DFT results

formula  symmetry  case  method  remark  surface formation energy [J/m2]
(100)-oriented CuPd₂Zr surface  I4/mmm, No. 139  5.9-Å-thick slab  r2SCAN+rVV10  -  2.36
Y6BiSe5  C2/m  (010) surface, 12.3 Å film  HSE06  doubtful: it includes the strain energy of another functional's geometry  0.85
TaNb2W3  P4/mmm  (110) surface, 4.5 Å film  r2SCAN+SOC  -  2.98
ScIn2AlN4  I-4  (100) surface, 12.0 Å film  PBEsol  -  2.84
(100)-oriented Pd₇LaAs₂ surface  I4/mmm, No. 139  6.2-Å-thick slab  r2SCAN  -  1.12
TiIrCoSi  F-43m  (110) surface, 8.3 Å film  SevenNet-0 (machine-learned potential)  not the ground state  1.12
Ga3NPSb  Cm  (010) surface, 3.7 Å film  HISS  doubtful: it includes the strain energy of another functional's geometry  0.37
Ta3WMo2  Cmmm  (100) surface, 11.5 Å film  EAM (force field)  -  2.19
(101)-oriented Al₂Ru₃Ti surface  P4/mmm, No. 123  11.4-Å-thick slab  r2SCAN+D3(BJ)  doubtful: it includes the strain energy of another functional's geometry  3.17
DyAgSi  P-62m  (10-10) surface, 6.0 Å film  PBEsol  -  1.54
(110)-oriented CuMoTi₂ surface  Fm-3m, No. 225  4.3-Å-thick slab  HSE06  doubtful: it includes the strain energy of another functional's geometry  2.13
(10-11)-oriented Sn₄Mn₆LaGe₂ surface  P6/mmm, No. 191  8.1-Å-thick slab  MACE-MPA-0 (machine-learned potential)  -  1.07
(10-10)-oriented ZnCd₂Se₃ surface  P31m, No. 157  6.3-Å-thick slab  PBEsol  -  0.33
(001)-oriented PdAsS surface  P2₁3, No. 198  8.9-Å-thick slab  PBEsol  -  0.57
(100)-oriented Pt₇Hf surface  I4/mmm, No. 139  7.9-Å-thick slab  r2SCAN  -  2.18
(10-10)-oriented Sn₂In₃RhSc₃ surface  P-62m, No. 189  6.3-Å-thick slab  PET-OMAD-S (machine-learned potential)  -  0.89
(001)-oriented TiHoGe surface  P4/nmm, No. 129  7.6-Å-thick slab  PET-OMat-S (machine-learned potential)  -  0.55
(11-20)-oriented ZnCd₄SSe₄ surface  R3m, No. 160  8.4-Å-thick slab  HSE06  -  0.30
(100)-oriented PdTa₈ surface  I4/mmm, No. 139  19.3-Å-thick slab  PBEsol  -  3.38
(100)-oriented GaMgNO surface  Pca2₁, No. 29  8.4-Å-thick slab  HSE06  -  1.59
SrPb2Te3  P-3m1  (11-20) surface, 6.9 Å film  PBEsol  -  0.56
KTlO2  R-3m  (11-20) surface, 6.9 Å film  mBEEF  doubtful: it includes the strain energy of another functional's geometry  0.45
(10-10)-oriented Al₃Pd₄Zr surface  R-3m, No. 166  3.8-Å-thick slab  HSE06  doubtful: it includes the strain energy of another functional's geometry  1.66
FrCdP  P4/nmm  (100) surface, 6.7 Å film  r2SCAN  -  0.40
(110)-oriented CdCu₂SiS₂Se₂ surface  Fmm2, No. 42  5.5-Å-thick slab  MACE-MPA-0 (machine-learned potential)  -  0.29
(110)-oriented BiAu₃Mg₂ surface  P4/mmm, No. 123  9.4-Å-thick slab  PBEsol  -  0.72
Ca2IrZn6  P-3m1  (0001) surface, 6.0 Å film  r2SCAN  -  0.99
(100)-oriented MoTa₃ surface  Pmma, No. 51  9.2-Å-thick slab  PBEsol  -  2.73
(0001)-oriented InPd₃ surface  P6₃/mmc, No. 194  6.8-Å-thick slab  PBEsol  -  1.43
(11-20)-oriented Pt₆Ba₂GeAs surface  R-3m, No. 166  10.0-Å-thick slab  PBEsol  -  0.96
(10-11)-oriented Ni₃Cu₂Ge₂ surface  R-3m, No. 166  10.1-Å-thick slab  HSE12s  doubtful: it includes the strain energy of another functional's geometry  1.95
V2MoB4  Immm  (100) surface, 6.0 Å film  HSE06  doubtful: it includes the strain energy of another functional's geometry  3.76